Computed values

Q: What does GGA-PBEsol give for Al4GaIn3O12 (#146) (pressure: 20 GPa)?
A: The electron band mass is 0.34 m0.

Q: What does GGA-PBEsol give for Al3Ni2 (#166) (+1% (11-20) biaxial strain)?
A: The cell volume per atom is 13 Å3/atom.

Q: What does GGA-PBE give for Heusler Co2FeIn (#225)?
A: The total magnetic moment per atom is 1.3 μB per atom.

Task: estimate the LAK result for diniobium carbide (Nb2C) (#164).
Answer: density of electronic states g(E) within roughly 0.2 eV on either side of the Fermi level 0.283 states/eV per atom and Fermi velocity averaged over the Fermi surface 3.746 10⁵ m/s

Q: What does PBE+U give for La2YCr3O9 (P63cm)?
A: The cell parameter a is 6.305 Å and the unit-cell edge length c is 12.09 Å.

Task: estimate the GGA-PBE result for cinnabar-type cadmium telluride (#154).
Answer: VRH shear modulus G 15.46 GPa, E_Hill 40.96 GPa, elastic tensor component C11 56.18 GPa, elastic tensor component C12 24.96 GPa, elastic tensor component C13 32.04 GPa and elastic tensor component C33 63.26 GPa
Measurements on CdTe (F-43m) find a shear modulus of 14.2 GPa. Measurements on CdTe (cubic, F-43m) find a Young's modulus of 36.52 GPa.

Task: estimate the GGA-PBEsol result for L12 Ni3Pt (#221) (pressure: 4 GPa).
Answer: total magnetic moment per atom 0.6 μB per atom
In experiments on Ni3Pt (Cu3Au type, Pm-3m) at ambient pressure, the saturation moment per atom is 0.415 μB (0 K, ordered state).

Q: What does GGA-PBE give for ClNNaTi (#160)?
A: The Fermi velocity averaged over the Fermi surface is 1.567 10⁵ m/s and the max. atomic spin moment ms is 0.835 Bohr magnetons.

Q: What does PBEsol+U give for a 2D slab of MoO6W (under an in-plane biaxial strain of -1.5%)?
A: The calculated band gap is 0.4 eV.

Task: estimate the MACE-MPA-0 (machine-learned potential) result for Hg4MgSeTe4 (#82) (+0.75% [110] uniaxial strain).
Answer: cell volume per atom 35 Å3/atom

Q: What does PET-OMat-S (machine-learned potential) give for Co3NiSi4 (R3)?
A: The E_f is -0.6 eV/atom.

Q: What does WC give for potassium aluminate (KAlO2) (#227)?
A: The compression modulus is 94 GPa.

Q: What does PBE+D3(BJ) give for GaS2Se2V (#187)?
A: The density of electronic states g(E) within roughly 0.2 eV on either side of the Fermi level is 0.680 states/eV per atom, the degree of spin polarisation around EF is -35.30 % and the max. atomic spin moment ms is 0.872 Bohr magnetons.

Q: What does PET-OMat-S (machine-learned potential) give for GeSi (#187) (+1.6% [11-20] uniaxial strain)?
A: The cell volume per atom is 22 Å3/atom.

Task: estimate the GGA-PBEsol result for Co2NiPt (#156) (-0.8% [1-100] uniaxial strain).
Answer: total magnetic moment per atom 1.1 μB per atom

Q: What does GFN1-xTB (tight binding) give for AlB3N4 (#160) (remark: doubtful)?
A: The direction-averaged hole mass mh (harmonic mean) is 2.231 m0.